Calculated properties

According to RPBE ΔSCF on r²SCAN+rVV10 geometries, a surface Ta atom (bonded to 10 Ta, and to Cl of the adsorbate; 0.1 Å above the adsorbate-free surface's top heavy atom; one of 8 alike) beside reacted WCl5 (split into ClW (on Ta) and 4 × Cl (on Ta)) on Ta(110) (clean surface) (surface coverage 0.81 nm⁻²) (remark: its lab check passed, but had no case like this; other products may be lower) has a binding energy of the Ta 4f7/2 photoemission line (zero at the Fermi level, calibrated using one measured line) of 22.02 eV and a ΔE$_{B}$(Ta 4f7/2) relative to the substrate line of 0.46 eV.